| Compound | Symmetry | Method | Remark | Magnetic moment [μB per atom] | experiment |
|---|---|---|---|---|---|
| MgV3Si2O8 | C2/c | r2SCAN+U | - | 0.00 | - |
| ZnO | I4/mcm, tetragonal | r2SCAN meta-GGA | - | 0.00 | ZnO (P63mc): saturation moment per atom = 0.0045 μB (298 K, defect-induced magnetism, 480 nm thick film, maximum versus thickness; bulk is diamagnetic, SQUID magnetometry) |
| IrAuO<sub>4</sub> | R-3m, rhombohedral | r2SCAN meta-GGA | the magnetic order is undecided | 0.12 | - |
| Rb2GeF6 | Immm | r2SCAN meta-GGA | - | 0.00 | - |